{"compound": "V2TiGa2", "space_group": "P4/mbm", "method": "PET-MAD-S 1.6 (machine-learned potential)", "elastic stiffness coefficient c44 [GPa]": 130.6, "highest zone-center phonon frequency of the computed cell [cm^-1]": 342.8, "Poisson's ratio νH in the Hill approximation": 0.230, "longitudinal sound speed in the polycrystalline material [km s⁻¹]": 6.482, "polycrystalline shear wave velocity [km s⁻¹]": 3.838, "θD^el [K]": 517.3}
{"compound": "MgSc5Pt4", "space_group": "P4/mmm", "system": "(110) surface, 9.4 Å film", "method": "mBEEF", "remark": "doubtful", "density of electronic states g(E) within roughly 0.2 eV on either side of the Fermi level [states/eV per atom]": 0.646}
{"compound": "Cu2CdSnSSe3", "space_group": "Cm", "system": "Te replacing Se (site 2 of 2), 1 of 12 replaced", "method": "r²SCAN", "lattice parameter a [angstrom]": 8.208, "unit-cell edge length b [angstrom]": 8.224, "unit-cell edge length c [angstrom]": 6.995, "doped-site bond distance d_avg, averaged over the 4 nearest neighbours [angstrom]": 2.663, "change in cell volume per atom [%]": 1.396}
{"compound": "LaAu2ZnAl", "system": "thin film exposing the (100) face, approximately 8 Å thick", "method": "HSE", "density of electronic states g(E) within roughly 0.2 eV on either side of the Fermi level [states/eV per atom]": 0.529}
{"compound": "MoCo5Pt6(001) slab", "space_group": "Immm", "system": "d_slab = 5.7 Å", "method": "GGA-PBEsol", "magnetic moment per atom [Bohr magnetons per atom]": 0.79}
{"compound": "NdAuSb2", "space_group": "P4/nmm", "method": "BEEF-vdW", "magnetic moment per atom [Bohr magnetons per atom]": 0.82}
{"compound": "RbCl2", "space_group": "I4/mmm", "system": "S replacing Cl (6-fold site), 1 of 20 replaced", "method": "DD-r2SCANH", "computed E_gap (HOMO-LUMO) [eV]": 3.094, "net magnetic moment of the simulation cell (spin only) [μB]": 1, "largest local spin magnetic moment μ_spin [μB]": 0.432}
{"compound": "KBa2BiO5", "space_group": "Immm", "method": "MACE-MPA-0 (machine-learned potential)", "softest optical mode frequency at q = 0 (negative if unstable) [cm^-1]": -71.17}
{"compound": "VSe", "space_group": "Cmcm", "system": "Na replacing vanadium, 1 of 16 replaced", "method": "GGA-PBEsol", "energy of substitution [eV]": -0.51}
{"compound": "Nb15In", "space_group": "Pm-3m", "system": "neutral Nb vacancy (site 4 of 4), 32-atom cell, In-rich", "method": "HSE", "remark": "doubtful: it includes the strain energy of another functional's geometry", "E_form [eV]": 3.07}
{"compound": "Li2SnF6(001) slab", "space_group": "P42/mnm", "system": "d_slab = 9.2 Å", "method": "GGA-PBEsol", "conduction band minimum below the vacuum level [eV]": 3.37}
{"compound": "K3ZrTa2O9", "space_group": "P-3m1", "system": "neutral missing O atom (next to 2 Ta), 30-atom supercell, referenced to the pure elements", "method": "GGA-PBEsol", "E_form [eV]": 0.43}